With r²SCAN, we obtain for monoclinic WIr2TiRb2O12 (Cm) a formation energy of -1.75 eV/atom.
Calculations on hexagonal TiAlLa3S7 (P63) with r²SCAN yield a formation energy of -2.14 eV/atom.
Calculations on rhombohedral Bi4Ir3NiHf3Lu (R3m) with r2SCAN+rVV10 yield a formation energy of -0.67 eV/atom.
With r²SCAN, we obtain for corundum-type In2O3 (R-3c) a formation energy of -1.83 eV/atom. In the lab, In2O3 (R-3c) shows a formation enthalpy of -1.9193 eV/atom (α, 298 K).